Calculated properties

C₂CaHfN₂Zr₂ (space group R3m, rhombohedral) / r2SCAN meta-GGA / K_0: 202 GPa
Ba₂F₂S₃Si (space group Pnma, orthorhombic) / r2SCAN+rVV10 / formation energy: -2.61 eV atom⁻¹
Ge₂I₂₄Mn₁₃ (space group P3̄1c, trigonal) / r2SCAN+U+rVV10 / volume per atom: 33.5 Å3/atom
Ca₃Mg₃O₁₂Te₂ (space group Ia3̄d, cubic) / r2SCAN meta-GGA / formation energy: -2.48 eV atom⁻¹
InO₆TaZn₂ (space group R3, rhombohedral) / r2SCAN meta-GGA / shear modulus G: 76 GPa / elastic modulus: 197 GPa
B₆₄CoHf₁₅Mg₁₆ (space group P6/mmm, hexagonal) / r2SCAN meta-GGA / formation energy: -0.56 eV atom⁻¹
AlF₄H₂NaSr (space group P3, trigonal) / r2SCAN+rVV10 / E_ST (hole): 1.03 eV / STH level depth: 3.20 eV
C₂MgSc₃ (space group P6₃/mmc, hexagonal) / r2SCAN meta-GGA / K_0: 69 GPa
VW (space group Fd3̄m, cubic) / DFT (PBEsol) / shear modulus G: 78 GPa / elastic modulus: 213 GPa
As₂MgO₆ (space group P4₂/mnm, tetragonal) / r2SCAN+rVV10 / density: 5.35 g/cm^3 / decomposition energy (negative if stable): 106 meV per atom / cohesion energy: 4.52 eV atom⁻¹
Cu₄Pt₃ (space group R3̄m, rhombohedral) / r2SCAN meta-GGA / formation energy: -0.10 eV atom⁻¹
Ga₂La₂Pd₃ (space group Cmcm, orthorhombic), (010) slab / r2SCAN meta-GGA / specific surface energy: 1.07 J m-2